At the DFT (r2SCAN) level, half-Heusler TiCoAs (12 GPa) shows a wavenumber of the lowest-lying optical phonon at the Brillouin zone centre (negative if imaginary) of 282.7 1/cm, a lattice thermal conductivity at 300 K, averaged over x, y and z of 45.12 W/(m K) and an average lattice thermal conductivity of the isotopically pure crystal at 300 K of 46.35 W/(m K). At the DFT-PBEsol level, K2YBiS4 (P2/m) (+2.25% uniaxial strain along [100], other dimensions held) (remark: without LO-TO splitting) shows a top zone-centre optical mode of 258 1/cm. At the DFT (r2SCAN) level, triclinic BaAu2SiS3Se (P1, No. 1) (remark: without LO-TO splitting) shows a top zone-centre optical mode of 501 1/cm. At the DFT (LDA) level, cubic Li2RhIn (F-43m, No. 216) shows an average DOS within approximately ±0.2 eV of the Fermi level of 0.344 states/eV per atom and a ⟨v_F⟩ of 7.704 10⁵ m/s. At the DFT (r2SCAN) level, SrCuSeF (P4/nmm) (on the lattice of SrCuSF) (remark: without LO-TO splitting) shows a top zone-centre optical mode of 343 1/cm. At the DFT-PBEsol level, LaIr2Al3 (P6/mmm) shows an atomic volume of 17.8 Å³ per atom. According to DFT (LDA), SnZn4Se5 (Imm2) (+0.5% biaxial strain in the (001) plane) has a calculated VBM–CBM gap of 0.83 eV. At the DFT (r2SCAN) level, tetragonal ordered Ge0.25Sn0.75 (I-42d, No. 122) shows a crystallographic density D_x of 5.574 g/cm^3, a ⟨d_NN⟩ of 2.709 Å, a lattice constant a of 6.355 Å, a length of lattice vector c of 12.65 Å and a mean Sn-site bond distance (CN = 4) of 2.778 Å. At the DFT-PBEsol level, monoclinic ZnWSe4 (C2/c, No. 15) (remark: doubtful: it includes the strain energy of another functional's geometry) shows a formation enthalpy of -0.13 eV per atom. According to N12, Pd2CuIn (I4/mmm) has an atomic volume of 15.2 Å³ per atom. At the r2SCAN+D3(BJ)-ATM level, SrIrO3 (Imma) shows an atomic volume of 12.2 Å³ per atom. At the rVV10 level, HfMoSe2Te2 (P-6m2) shows a B_0 of 35 GPa. At the PET-MAD-S 1.6 (machine-learned potential) level, trigonal CsRbLiInH6 (P3m1, No. 156) (under biaxial strain of -0.8% in the (0001) plane) shows an atomic volume of 16.9 Å³ per atom. According to DFT-PBEsol, monoclinic BaPtP2 (P2/m, No. 10) has an atomic volume of 22.7 Å³ per atom. At the MS0 level, orthorhombic CuAg2SbTe4 (Cmmm, No. 65) shows a formation enthalpy of -0.04 eV per atom. At the DFT (r2SCAN) level, rhombohedral CsRbAuCl (R3m, No. 160) shows a calculated VBM–CBM gap of 3.15 eV.